First-principles data

Formula & Space group & Case & Functional & Result \\
\hline
Co$_4$Zr$_5$Sc$_3$Si$_8$ & Pm, no. 6 & - & r²SCAN & mean atomic volume 16 Å^3/atom \\
Li$_2$GeAs & P-3m1, no. 164 & - & r²SCAN & mean atomic volume 19 Å^3/atom \\
LaTiSbO6 & P312 & - & DD-r2SCANH with spin-orbit coupling & calculated bandgap energy 5.6 eV \\
Ca5MnO6 & C2/m & - & r2SCAN+U & current spin polarization P (maximized over direction) 0.0 %; maximum altermagnetic splitting ΔE$_{max}$ 0.00 eV; mean altermagnetic band splitting 0.000 eV \\
LaAcCl6 & P-6 & - & G₀W₀@r2SCAN, before the exciton & one-shot GW bandgap before subtracting the exciton binding energy 7.82 eV \\
Fe$_2$ThSi$_2$ & I4/mmm, no. 139 & - & r²SCAN & density ρ 8.08 g cm⁻³; signed distance to the hull of all other phases (positive above) -41 meV/atom; cohesive energy 5.46 eV/atom; Fermi-level density of states 0.48 per eV per atom \\
FeSr$_2$GeO$_5$ & Cc, no. 9 & - & r2SCAN+U & E$_{form}$ -2.4 eV/atom \\
NiTlO$_3$ & R3, no. 146 & - & r2SCAN+U+rVV10 & E$_{form}$ -0.9 eV/atom \\
Na7Mn2Cl9F2 & Immm & - & a learned potential, on a structure that the potential relaxed and DFT didn't & volume after relaxation with a machine-learning interatomic potential instead of DFT 20.93 Å^3/atom; ΔE$_f$ with both energy and relaxation from an ML potential instead of DFT -2.157 eV/atom; MLP-predicted formation energy with respect to competing phases for a structure relaxed by the MLP only, without DFT 41 meV/atom \\
RuScSi & P-62m, no. 189 & - & r²SCAN & E$_{form}$ -1.0 eV/atom \\
C$_2$HNBr$_3$ & P-1, no. 2 & - & r2SCAN+D4 & E$_{form}$ 0.1 eV/atom \\
Ti$_7$O$_9$ & P-6, no. 174 & - & GGA-PBE & density ρ 5.22 g cm⁻³; signed distance to the hull of all other phases (positive above) 24 meV/atom; cohesive energy 6.81 eV/atom; Fermi-level density of states 0.05 per eV per atom \\
AcRbS$_2$ & R-3m, no. 166 & - & GGA-PBE & net magnetic moment μ 0.0 μB per atom \\
chalcopyrite-type ZnSiP$_2$ & - & gap: HSE06, wavelength: 589, thickness: 500 & r²SCAN & calculated Kane energy parameter of the lowest vertical band-to-band transition 0.00 eV \\
OsRe$_3$N & P6$_3$mc, no. 186 & - & r²SCAN & mean atomic volume 13 Å^3/atom \\
GaInSrO$_4$ & Pnma, no. 62 & - & r²SCAN & mean atomic volume 15 Å^3/atom \\
CaSO$_4$ & R3m, no. 160 & - & HSE06 & calculated direct band gap 8.19 eV \\
anti-bixbyite Be$_3$P$_2$ & - & - & HSE06 & calculated direct band gap 1.47 eV \\
BeB2O4 & I-4 & no spin & r²SCAN & bulk modulus B 227 GPa \\
Mg$_2$CaN$_2$ & P-3m1, no. 164 & - & r2SCAN, on the structure from HSE06 & ε$_∞$ (r2SCAN) 5.15 \\
LBO (LiB$_3$O$_5$) & - & - & r2SCAN+rVV10 & shear elastic modulus 50 GPa; modulus of elasticity 126 GPa \\
BeLi$_2$F$_4$ & Fd-3m, no. 227 & ion: Li, by: vacancy & the learned potential PET-MAD (on structures that the potential relaxed and DFT didn't) & MLIP energy barrier for lithium migration via the vacancy mechanism 0.19 eV; 3D percolation barrier for lithium vacancy hopping, computed with a machine-learning force field (MLFF) 0.19 eV \\
ZnTlBr$_4$ & P-3, no. 147 & - & r2SCAN+rVV10 & calculated bandgap energy 0.9 eV \\
YB$_3$O$_6$ & Ibam, no. 72 & - & r²SCAN & bulk modulus B 155 GPa \\